{"compound": "MgO", "space_group": "Fm-3m", "system": "Se on O's site, neutral, 1e20 defects/cm³", "method": "PBEsol (partly with r2SCAN force constants) + T-matrix and Boltzmann transport", "remark": "the same calculation in r2SCAN missed its lab check", "κL (300 K, boundary MFP 20 nm) [W m⁻¹ K⁻¹]": 15.0, "κL (300 K, boundary MFP 100 nm) [W m⁻¹ K⁻¹]": 22.3, "κL (300 K, boundary MFP 1000 nm) [W m⁻¹ K⁻¹]": 29.5}
{"compound": "tantalum hemicarbide", "space_group": "P-3m1", "system": "Si diffusing by the vacancy mechanism, substitutional on the Ta site, paired with V_Ta", "method": "r²SCAN", "m_Si, lowest-energy state [μB]": 0.0, "ΔV_rel (ground state) [Å³]": -2.7, "minimum Si-Ta distance in the ground state [Å]": 2.66, "minimum Si-C distance in the ground state [Å]": 2.99}
{"compound": "gas-phase dissociative electron attachment e⁻ + In(iPr)2 → In(iPr)⁻ + iPr", "method": "ωB97M-V//ωB97X-D3(BJ)", "remark": "not checked against measurements", "thermochemical onset at 0 K [eV]": 0.55}
{"compound": "amorphous indium gallium zinc oxide with an atomic ratio of In:Ga:Zn = 3:1:2", "system": "Ga atom (neighbours O at 1.85, 1.94, 1.97, 1.99 and 2.04 Å; nearest metal Ga at 2.84 Å; 4.25 Å from the defect) at an O vacancy holding one H (charge 0; as H on metal; the missing O was bonded to 3 In and 1 Ga; nearest metals Zn at 1.7 Å, Ga at 1.8 Å, In at 2.5 Å, Zn at 2.9 Å and Zn at 3.5 Å)", "method": "HSE06 on r2SCAN geometries", "remark": "a learned potential made the glass; this form is never the stable one in HSE06", "s-orbital spin population in the atom's PAW sphere [electrons]": 0.002, "l = 1 projected spin population in the atom's PAW augmentation sphere [electrons]": 0.002, "d contribution to the atomic spin moment inside the PAW sphere [electrons]": 0.000}
{"compound": "cobalt aluminide", "space_group": "Pm-3m", "system": "substrate-free layer, 1.8 nm thick, parallel to the (110) plane, 9-layer slab at 300 K, current in the [1-10] direction", "method": "RPBE on rescaled PBEsol geometries", "remark": "not checked against measurements", "ballistic conductance normalised to width [G₀/nm]": 7.90, "area-normalized ballistic conductance [×10¹⁵ S/m²]": 0.335, "specific ballistic conductance (G/A) divided by its bulk value": 0.799, "σ/σ_bulk (same constant τ)": 0.657}
{"compound": "O-vacancy defect with NH added, near the a-Al2O3/a-InGaZnO4 heterointerface", "system": "2.0 Å into the a-Al2O3 from interface 1", "method": "HSE", "remark": "one site in one model; shallow levels aren't counted; includes a wider rearrangement of the stack; a charge that is stable in HSE06 wasn't tried in r2SCAN", "equilibrium trap charge state with EF at Ev of a-InGaZnO4 [e]": 3, "equilibrium charge state at EF = EC in a-InGaZnO4 [e]": 0.00}
{"compound": "the reaction AlH2(CH3)* → AlH2* + CH3* on Al-terminated RuAl(100)", "method": "rev-vdW-DF2", "remark": "this method puts whole depositions too far uphill", "energy change of the surface reaction, each species adsorbed on its own [eV]": 0.46}
{"compound": "bare (-111) surface of monoclinic HfO2", "system": "reaction Hf(OiPr)2* + iPrOH(g) → Hf(OiPr)3* + H* (on O) at a top Hf atom (originally bonded to 6 O), surface unit cell of 1.31 nm²", "method": "HSE06-D3(BJ)//r2SCAN+rVV10", "remark": "not checked against measurements; a state may be metastable; crowded by its periodic images", "reaction energy of the ligand's uptake [eV]": -0.51}
{"compound": "bare Cu(100)", "system": "ordered monolayer of the phosphonic acid C8H19O3P (R-PO(OH)2 → RPO3H* + ½ H2, R = octyl), 3.94 molecules per nm², 1 per cell", "method": "r2SCAN+rVV10 on rev-vdW-DF2 geometries", "remark": "not checked against measurements", "SAM formation energy per molecule vs the unfunctionalized surface and gas-phase precursor (negative if exothermic) [eV]": -2.50, "work function of the surface without the monolayer [eV]": 4.69}
{"compound": "isolated C⁰–Hf⁰ atom pair", "system": "Φ = V/VC, with VC the bare-nucleus Coulomb repulsion, lowest electronic state found", "method": "scalar-relativistic r2SCAN", "remark": "not checked against measurements", "Coulomb screening function at an internuclear distance of 0.2 Å": 0.223, "Coulomb screening function at an internuclear distance of 0.25 Å": 0.169, "Coulomb screening function at an internuclear distance of 0.3 Å": 0.132, "Coulomb screening function at an internuclear distance of 0.35 Å": 0.104, "Coulomb screening function at an internuclear distance of 0.4 Å": 0.0821, "Coulomb screening function at an internuclear distance of 0.45 Å": 0.0654}
{"compound": "amorphous indium gallium zinc oxide with an atomic ratio of In:Ga:Zn = 1:1:4", "system": "Ga atom (neighbours O at 1.79, 1.83, 1.87 and 1.91 Å; nearest metal Ga at 3.05 Å), defect-free, melt-quenched sample 2", "method": "HSE06 ΔSCF on r2SCAN geometries", "remark": "not checked against measurements; a learned potential made the glass", "ΔBE(Ga 2p) relative to the Ga mean in the defect-free film [eV]": 0.24}
{"compound": "I41/amd TiO2 (anatase) as a freestanding (110) slab 8 cation layers thick", "system": "zero adsorbate coverage", "method": "HSE06 on r2SCAN+rVV10 geometries", "remark": "not checked against measurements; these methods wrongly put other TiO2 phases below rutile", "total energy minus that of the bulk rutile (P42/mnm) phase [meV per cation]": 387.6, "energy of the parent bulk crystal relative to bulk rutile (P42/mnm) [meV per cation]": -91.7}
{"compound": "SiO2/Si0.75Ge0.25(110) stack with the Si0.75Ge0.25 coherently strained to silicon", "system": "Si atom (bonded to 4 O at 1.59 to 1.81 Å; 3.1 Å from the defect's centre; 5.0 Å into the amorphous SiO2 from the interface) at a Si dangling bond (backed by three O) (charge +1; 4.0 Å into the amorphous SiO2 from the interface) in a stack", "method": "HSE06 ΔSCF", "remark": "atoms' shifts narrowly missed their lab check; one small model of the interface; atoms move off their sites; the frozen core made Si's shifts 12% too large in test molecules; includes this model's interface dipole", "ΔBE(Si 2p) vs. the interior average of defect-free Si0.75Ge0.25 [eV]": 5.42}
{"compound": "α-quartz SiO2", "space_group": "P3221", "system": "Ir on Si's site, net spin 1 μB at charge -2 and 2 μB at charge -3, in a metastable form at charge -2", "method": "HSE", "remark": "the spin is unsure; a lower electronic state was found; an unsure charge correction; such values missed their lab check", "relaxation energy in charge state -2, from the equilibrium geometry of charge state -3 [eV]": 1.36, "Huang–Rhys factor in charge state -2, starting from the geometry of charge state -3": 51, "effective harmonic phonon energy of the q = -2 potential energy curve in the -2/-3 configuration coordinate diagram [meV]": 21, "relaxation energy in charge state -3, from the equilibrium geometry of charge state -2 [eV]": 1.65, "Huang–Rhys factor in charge state -3, starting from the geometry of charge state -2": 53, "effective harmonic phonon energy of the q = -3 potential energy curve in the -2/-3 configuration coordinate diagram [meV]": 26}
{"compound": "h-boron nitride", "system": "Pd replacing B", "method": "HSE", "remark": "less sure for a partly filled d or f shell; the host's gap may be too narrow", "(−2/−3) CTL above the VBM [eV]": 5.05, "(−2/−3) CTL below the CBM [eV]": 0.46}
{"compound": "gas-phase dissociation ZnCl(hmds)⁻ → Zn(hmds)⁻ + Cl", "system": "hmds: bis(trimethylsilyl)amido", "method": "ωB97M-V//ωB97X-D3(BJ)", "remark": "not checked against measurements", "reaction energy for dissociation at 0 K [eV]": 3.57}